Calculated properties

Zr2TiN3 (Immm); r²SCAN; formation energy: -1.9 eV/atom
K2TlGaI4 (P2/m); r2SCAN+rVV10 shifted to the HSE06 gap; refractive index at 589 nm (perpendicular to the bc plane): 2.14; refractive index at 589 nm (along b): 2.16; refractive index at 589 nm (along c): 2.16
Cs₃Cd₂Br₂Cl₅ (I4/mmm); r2SCAN+rVV10; volume: 32 Å³/atom
Cs2Pb2Si2O7 (P-3m1); r2SCAN with spin–orbit coupling; valence spin splitting: 0.00 meV; valence spin splitting coefficient α: 0.00 eV Å; conduction spin splitting: 0.00 meV; conduction spin splitting coefficient α: 0.00 eV Å
Hf4PdAg (P4/mmm); r²SCAN; formation energy: -0.3 eV/atom
CsSbBr6 (C2/m); r2SCAN+rVV10; energy above hull: 39 meV/atom; cohesive energy: 2.46 eV/atom; density: 4.10 g/cm³; formation energy with spin-orbit coupling: -0.898 eV/atom
Co₃Pt (Pmmn); r²SCAN; unscreened plasma energy of free electrons: 5.48 eV; least unscreened plasma energy over polarisations: 5.36 eV; plasmonic quality −ε1/ε2 at 633 nm: 0.27; sunlight absorbed by an opaque piece: 31 %; daylight through a 10 nm film: 12 %; width of hyperbolic range: 0.00 eV
Sr2MnSnO6 (P4/mmm); r2SCAN+U; quadrupole coupling size (Mn): 59.3 MHz; highest NQR line (Mn): 17.8 MHz; field gradient Vzz (Sn): 11.5 ×10²¹ V/m²; field gradient's asymmetry (Sn): 0.00
Y₅IrAu₄ (P4/mmm); r²SCAN; colour CIELAB (L*): 68; colour CIELAB (a*): 5; colour CIELAB (b*): 8; colour CIELAB (C*): 10
Pt2IrO6 (C2/m); HSE; calculated band gap: 1.7 eV
Tl3Cd2MnF9 (P-3m1); HSE; calculated band gap: 3.5 eV
La₂Ni₄AgSb₃ (P-4m2); r²SCAN; permittivity at 633 nm (ε1): 1.6; permittivity at 633 nm (ε2): 15
C2S7Cl6 (P-1); r2SCAN+rVV10 shifted to the HSE06 gap; refractive index at long wavelengths: 1.96; electronic permittivity: 3.85; refractive index at 589 nm: 2.03; birefringence at long wavelengths: 0.266; birefringence at 589 nm: 0.319; Abbe number: 21
Cu₆InGe (P-6m2); r²SCAN; absorption of a small sphere in water (400 to 700 nm): 23 μm²/μm³; absorption of a small sphere in water (700 to 1350 nm): 3.7 μm²/μm³
Ca₂Ir₂Si₂B (C2/m); r²SCAN; elastic constant (C46): -5.2 GPa
Cs5I3Br2 (C2/m); HSE; calculated least direct gap: 4.96 eV; calculated band gap with spin-orbit coupling: 4.63 eV; calculated least direct gap with spin-orbit coupling: 4.63 eV